Simulation summary

According to G0W0@ωB97X-D3(BJ)//ωB97X-D3(BJ), gaseous SnCl3(NHMe) (name: trichloro(methylamido)tin) (remark: not checked against measurements) has a binding energy of occupied level 14, counted from the highest, with levels of like energy grouped of 27.7 eV.
At the G0W0@ωB97X-D3(BJ)//ωB97X-D3(BJ) level, gaseous AlCl2(hmds) (name: (bis(trimethylsilyl)amido)dichloroaluminium) (remark: not checked against measurements) shows a binding energy of occupied level 14, counted from the highest, with levels of like energy grouped of 14.9 eV, a binding energy of occupied level 15, counted from the highest, with levels of like energy grouped of 15.8 eV, a binding energy of occupied level 16, counted from the highest, with levels of like energy grouped of 16.8 eV, a binding energy of occupied level 17, counted from the highest, with levels of like energy grouped of 22.3 eV, a binding energy of occupied level 18, counted from the highest, with levels of like energy grouped of 22.8 eV and a binding energy of occupied level 19, counted from the highest, with levels of like energy grouped of 23.2 eV.
At the G0W0@ωB97X-D3(BJ)//ωB97X-D3(BJ) level, gaseous AlMe2(dmae) (name: (2-dimethylaminoethoxo)dimethylaluminium) (remark: not checked against measurements) shows a binding energy of occupied level 14, counted from the highest, with levels of like energy grouped of 16.7 eV, a binding energy of occupied level 15, counted from the highest, with levels of like energy grouped of 17.4 eV, a binding energy of occupied level 16, counted from the highest, with levels of like energy grouped of 19.8 eV, a binding energy of occupied level 17, counted from the highest, with levels of like energy grouped of 21.2 eV, a binding energy of occupied level 18, counted from the highest, with levels of like energy grouped of 21.6 eV and a binding energy of occupied level 19, counted from the highest, with levels of like energy grouped of 23.9 eV.